Within r2SCAN+rVV10, (NH₄)₂CrO₄ in C2/m is found to have an average N Bader charge of -1.20 e, an average H Bader charge of 0.51 e, an average Cr Bader charge of 2.18 e and an average O Bader charge of -0.96 e.
EuSi₆ (europium silicide) in Cmcm was studied in DFT-r2SCAN, where its average Eu Bader charge equals 1.34 e and its average Si Bader charge equals -0.22 e.
thulium stannate in Fd3̄m was studied in DFT-r2SCAN, where its average Tm Bader charge equals 2.26 e, its average Sn Bader charge equals 2.58 e and its average O Bader charge equals -1.38 e.
RbZnCl₃ (rubidium zinc chloride) in Cmc2₁ was studied in r2SCAN+rVV10, where its average Rb Bader charge equals 0.89 e, its average Zn Bader charge equals 1.15 e and its average Cl Bader charge equals -0.68 e.
Li2Au4AlSn in R-3m was studied in DFT-r2SCAN, where its average Li Bader charge equals 0.87 e, its average Au Bader charge equals -1.06 e, its average Al Bader charge equals 1.94 e and its average Sn Bader charge equals 0.54 e.
Within DFT-r2SCAN, LiSr₂PtN₂ (lithium strontium platinum nitride) in Pmmm is found to have an average Li Bader charge of 0.85 e, an average Sr Bader charge of 1.43 e, an average Pt Bader charge of -0.27 e and an average N Bader charge of -1.72 e.
Within DFT-r2SCAN, Pd2Cu in I4/mmm is found to have an average Pd Bader charge of -0.13 e and an average Cu Bader charge of 0.26 e.
V4SnGeN2 in P-6m2 was studied in DFT-r2SCAN, where its average V Bader charge equals 1.25 e, its average Sn Bader charge equals -0.66 e, its average Ge Bader charge equals -0.82 e and its average N Bader charge equals -1.77 e.
Ir₃Te₄Se₂ in C2/m was studied in DFT-r2SCAN, where its average Ir Bader charge equals -0.20 e, its average Te Bader charge equals 0.30 e and its average Se Bader charge equals -0.30 e.
intermetallic TiPd₁₂Ag₃ in P4/mmm was studied in DFT-r2SCAN, where its average Ti Bader charge equals 1.62 e, its average Pd Bader charge equals -0.17 e and its average Ag Bader charge equals 0.15 e.
Within DFT-r2SCAN, intermetallic Ni₇Zn₃ in C2/m is found to have an average Ni Bader charge of -0.12 e and an average Zn Bader charge of 0.28 e.
Within DFT-r2SCAN, CaCu3O4 in Pm-3n is found to have an average Ca Bader charge of 1.57 e, an average Cu Bader charge of 1.03 e and an average O Bader charge of -1.17 e.
intermetallic ZrMoAl in Amm2 was studied in DFT-r2SCAN, where its average Zr Bader charge equals 1.26 e, its average Mo Bader charge equals -1.41 e and its average Al Bader charge equals 0.16 e.
Cs₃Ti₂Cl₉ (cesium titanium chloride) in P6₃/mmc was studied in r2SCAN+U+rVV10, where its average Cs Bader charge equals 0.88 e, its average Ti Bader charge equals 1.90 e and its average Cl Bader charge equals -0.72 e.
Within DFT-r2SCAN, BaNd₂ZnS₅ (barium neodymium zinc sulfide) in I4/mcm is found to have an average Ba Bader charge of 1.54 e, an average Nd Bader charge of 1.95 e, an average Zn Bader charge of 0.94 e and an average S Bader charge of -1.28 e.
Pd₇AuP₂ (palladium gold phosphide) in I4/mmm was studied in DFT-r2SCAN, where its average Pd Bader charge equals 0.01 e, its average Au Bader charge equals -0.21 e and its average P Bader charge equals 0.07 e.
PbTbCuSe₃ (lead terbium copper selenide) in Pnma was studied in DFT-r2SCAN, where its average Pb Bader charge equals 1.07 e, its average Tb Bader charge equals 1.85 e, its average Cu Bader charge equals 0.30 e and its average Se Bader charge equals -1.07 e.
Within r2SCAN+rVV10, TlGdP₂S₆ in P2₁ is found to have an average Tl Bader charge of 0.68 e, an average Gd Bader charge of 1.96 e, an average P Bader charge of 1.38 e and an average S Bader charge of -0.90 e.
intermetallic SrPdAg₄ in P6̄m2 was studied in DFT-r2SCAN, where its average Sr Bader charge equals 1.43 e, its average Pd Bader charge equals -0.56 e and its average Ag Bader charge equals -0.22 e.
Within DFT-r2SCAN, La₄Cu₅Sb₈ (lanthanum copper antimonide) in P4mm is found to have an average La Bader charge of 1.53 e, an average Cu Bader charge of -0.11 e and an average Sb Bader charge of -0.70 e.
Within r2SCAN+rVV10, C14H12N2O4 in P-1 is found to have an average C Bader charge of 0.39 e, an average H Bader charge of 0.17 e, an average O Bader charge of -1.24 e and an average N Bader charge of -1.28 e.
RbBaDyBr₆ (rubidium barium dysprosium bromide) in P3̄1c was studied in r2SCAN+rVV10, where its average Rb Bader charge equals 0.86 e, its average Ba Bader charge equals 1.58 e, its average Dy Bader charge equals 2.04 e and its average Br Bader charge equals -0.75 e.
Within r2SCAN+rVV10, KUI2Br8 in P-1 is found to have an average K Bader charge of 0.86 e, an average U Bader charge of 2.26 e, an average I Bader charge of 0.21 e and an average Br Bader charge of -0.44 e.
Within DFT-r2SCAN, LiHoW₂O₈ (lithium holmium tungsten oxide) in P2/c is found to have an average Li Bader charge of 0.92 e, an average Ho Bader charge of 2.30 e, an average W Bader charge of 3.10 e and an average O Bader charge of -1.18 e.
Within DFT-r2SCAN, Zn5In in P4/mmm is found to have an average Zn Bader charge of -0.01 e and an average In Bader charge of 0.04 e.
intermetallic Mg₄Pt₂Zn in R3̄m was studied in DFT-r2SCAN, where its average Mg Bader charge equals 1.56 e, its average Pt Bader charge equals -2.93 e and its average Zn Bader charge equals -0.38 e.
intermetallic CaLa₂Bi₃ in Immm was studied in r2SCAN+rVV10, where its average Ca Bader charge equals 1.41 e, its average La Bader charge equals 1.53 e and its average Bi Bader charge equals -1.49 e.
K2LaCl5 in Pnma was studied in r2SCAN+rVV10, where its average K Bader charge equals 0.86 e, its average La Bader charge equals 2.12 e and its average Cl Bader charge equals -0.77 e.
Within DFT-r2SCAN, Nb₄Cr₂Ga₃C₃ (niobium chromium gallium carbide) in C2/c is found to have an average Nb Bader charge of 1.35 e, an average Cr Bader charge of 0.92 e, an average Ga Bader charge of -0.63 e and an average C Bader charge of -1.78 e.
C36 HfZn₂ in P6₃/mmc was studied in DFT-r2SCAN, where its average Hf Bader charge equals 1.07 e and its average Zn Bader charge equals -0.54 e.
Na₃Pu₂SbTe₆ in C2/m was studied in r2SCAN+rVV10, where its average Na Bader charge equals 0.85 e, its average Pu Bader charge equals 1.60 e, its average Sb Bader charge equals 0.75 e and its average Te Bader charge equals -1.08 e.
intermetallic HfFe₄Sn in F4̄3m was studied in DFT-r2SCAN, where its average Hf Bader charge equals 1.42 e, its average Fe Bader charge equals -0.29 e and its average Sn Bader charge equals -0.26 e.